Q: What does SevenNet-l3i5 (machine-learned potential) give for orthorhombic Ga2S2Te (Immm)?
A: The lowest optical phonon at the zone centre (negative if imaginary) is -141.6 cm⁻¹.

Q: What does DFT-r2SCAN give for orthorhombic MgZn4S3Se2 (Imm2)?
A: The elastic Debye temperature is 317.0 K.

Task: estimate the DFT-HSE06 result for cubic Ti4Nb4Ta4CoCu3 (P-43m) (remark: doubtful: the cells may be in different spin or electronic states, so their differences needn't come from the stated change).
Answer: net moment 0.03 μB per atom

Q: What does PET-OMAD-S (machine-learned potential) give for rock-salt YN (Fm-3m) (-1% uniaxial strain along [001])?
A: The energy relative to the unstrained cell is 1.444 meV/atom and the uniaxial stress, positive in tension is -3.267 GPa.